Calculated properties

As measured, InSb (F-43m) has a band gap of 0.18 eV (zincblende, 298 K). When InSb (indium monoantimonide) is calculated with DFT-HSE06 (remark: without spin-orbit coupling), the theoretical bandgap is 0.26 eV.
When Mg9Y [R-3m] is calculated with DFT-r2SCAN, the bulk modulus is 37 GPa.
We ran r²SCAN+rVV10 on Bi2NOF11 [P1] and found that its volume per atom is 13.8 Å3/atom.
When the (10-17) face of NbTlI6 [R3] is calculated with r²SCAN+rVV10, the specific surface energy is 0.16 J/m^2.